Calculated properties

DFT (PBEsol) predicts that Sn$_2$GeSi [Cm] (remark: without LO-TO splitting) has a highest phonon wavenumber at q = 0 (without LO–TO splitting) of 246 cm^-1.
HSEsol gives 10H-SiC [P3m1] (at 16 GPa) a calculated smallest valence-to-conduction band gap at the same k-point of 4.097 eV. When SiC (cubic, F-43m) at ambient pressure is measured, the smallest direct gap is 6.0 eV (300 K).
AM05 predicts that Cd4HgS5 [R3m] (at 8 GPa) has a calculated band-gap energy of 1.00 eV.
r2SCAN meta-GGA predicts that YAgGa [P6$_3$/mmc] has a formation energy per atom of -0.55 eV/atom.
SevenNet-0 (machine-learned potential) gives Ti$_3$Mo$_2$Si$_2$C$_7$ [R3m] (-2.25% equibiaxial strain in (0001)) (remark: without LO-TO splitting) a highest phonon wavenumber at q = 0 (without LO–TO splitting) of 804 cm^-1.
DFT-LDA predicts that TiIrBi [F-43m] (remark: without LO-TO splitting) has a highest phonon wavenumber at q = 0 (without LO–TO splitting) of 205 cm^-1.
HSE06 hybrid DFT gives Ba3In2As3P [C2] (at 4 GPa) a calculated smallest valence-to-conduction band gap at the same k-point of 1.542 eV.
r2SCAN meta-GGA predicts that SrAgBi [Cmc2$_1$] has an a of 4.903 Å, a lattice constant b of 8.486 Å, a c-axis lattice parameter of 8.710 Å, a ρ of 7.414 g/cc, a mean NN distance of 3.058 Å and a mean separation ⟨d⟩ between silver and its 3 closest neighbors of 2.835 Å.